According to HSE06//r2SCAN+rVV10, the reaction 1/2 H2(g) → H(surface) on 4H-polytype SiC(000-1) with a single H on each top C atom, after it has adsorbed 8.1 H per nm² (surface area of 0.98 nm² per cell) (remark: r2SCAN+rVV10 missed its lab check on metals; a rebuilt layer, which a real surface needn't reach; on the hexagonally stacked one of this polytype's two terraces) has an integral reaction energy at this coverage, averaged from zero coverage of 0.16 eV and a ΔE_r averaged over the coverage interval starting at 6.1 nm⁻² and ending at this coverage of 0.34 eV.
According to RPBE//r2SCAN+rVV10, the reaction N(surface) + 3 HF(g) → 3 F(surface) + NH3(g) on GaN(10-10), with one F on each top Ga and one H on each top N, after replacing 1.0 N per nm² by 3 F each (0.99 nm² cell) (remark: not checked against measurements; a rebuilt layer, which a real surface needn't reach) has an integral reaction energy at this coverage, averaged from zero coverage of -0.30 eV.